DFT results

| Crystal | Space group | Functional | Lowest Γ-point phonon frequency excluding acoustic modes (imaginary reported as negative) [cm-1] |
|---|---|---|---|
| BaAl2Si2 | I4/mmm | PBEsol | 122.5 |